DFT results

According to r2SCAN, the (11-20) face of Zr<sub>2</sub>TaSiC<sub>4</sub> in P3m1, no. 156 (film thickness 6.8 Å) has a valence band maximum below the vacuum level of 3.4 eV.